Computed values

[r2SCAN+D3(BJ)] ZrTiS4Br4 in C2, no. 5: mean atomic volume = 25.3 Å3/atom
[MACE-MPA-0 (machine-learned potential)] Ba2SrCu6Al3 in C2/m, no. 12: mean atomic volume = 22.9 Å3/atom